Computed values

We ran r²SCAN+rVV10 on Ag2GeTeS2 (Imm2, no. 44) and found that its band center ε_5s − E_VBM of occupied Te states is -11.60 eV, its 5p orbital population per Te atom (occupied states) is 4.3, its band center ε_5p − E_VBM of occupied Te states is -3.09 eV, its 3p orbital population per S atom (occupied states) is 4.8 and its band center ε_3p − E_VBM of occupied S states is -3.51 eV.